Simulation summary

Within DFT-HSE06, rhodium replacing magnesium in Mg3CdTe4 in P-43m (ordered alloy, elemental reference states for all atomic chemical potentials) (remark: a hybrid suits this metal reservoir poorly; not checked against measurements) is found to have an energy of defect formation with the Fermi level at the gap centre of 2.59 eV, a ground-state defect charge for E_F − E_V = E_g/2 of 0.00 e, a defect formation energy at the valence band maximum (q = +1) of 2.20 eV, a defect formation energy at the valence band maximum (q = 0) of 2.59 eV and a defect formation energy at the valence band maximum (q = -1) of 4.34 eV.